HSE06 hybrid DFT run on ZnCdSn2P2As2 (space group C2) finished: calculated band gap = 0.88 eV
DFT-LDA run on ReMoS3Te (space group P3m1), at 3 GPa finished: calculated band gap = 0.00 eV